Computed values

r²SCAN predicts that Cu2SnSSe2 [Cmc21] has a lowest optical phonon at the zone centre (negative if imaginary) of 45.11 cm⁻¹, a mean lattice thermal conductivity at 300 K of 5.820 W/(m K) and a mean lattice thermal conductivity at 300 K with a single isotope of each element of 5.874 W/(m K).
DFT-LDA predicts that Cd2HgSeTe2 [Cm] (+3.38% shear strain between [001] and [010]) has an energy relative to the unstrained cell of 2.350 meV/atom and a shear stress of 0.724 GPa.
GGA-PBEsol predicts that HfZrN2 [I41/amd] has a bulk modulus of 277 GPa.
MACE-MPA-0 (machine-learned potential) predicts that V10AgAu [C2/m, no. 12] has a lowest optical phonon at the zone centre (negative if imaginary) of 36.66 cm⁻¹.
HSE gives LaAuOS [Cmme, no. 67] a lattice constant a of 5.849 Å, a lattice constant b of 5.872 Å, a lattice constant c of 9.113 Å, a density of 8.147 g/cm³ and a mean distance to the nearest neighbour of 2.377 Å.
vdW-DF-cx predicts that Mg2TeS [Pm, no. 6] has a volume of 28 Å³/atom.
GGA-PBEsol gives MgZnO2 [Pmmn, no. 59] a formation energy of -2.1 eV/atom.
HSE03 gives TiNiGa [P-62m, no. 189] a calculated band gap of 0.0 eV.